Calculated properties

r²SCAN gives Ni at the coincidence interface of Rh(111) with N-terminated TiN(111) (one solute atom per 1.00 nm², matched at 16:13 surface cells, rotated by 13.9°, TiN strained by -0.4% and -0.4%) (remark: not checked against measurements; an idealized interface, with no sites tried inside the TiN) a minimum segregation energy over all sites, relative to a substitutional site in bulk Rh (negative if bound) of -0.42 eV.

r²SCAN predicts that Ni at the Rh(111)/α-quartz SiO2(0001) coincidence interface with O-terminated SiO2 (substituting for Rh 1.4 Å from the interface plane, towards the SiO2, one solute atom per 0.81 nm², matched at 13:4 surface cells, rotated by 13.9°, SiO2 strained by -1.5% and -1.5%) (remark: not checked against measurements; an idealized interface, with no sites tried inside the SiO2) has an E_seg vs. substitutional solute in bulk Rh (E_seg < 0: segregation favored) of -1.14 eV.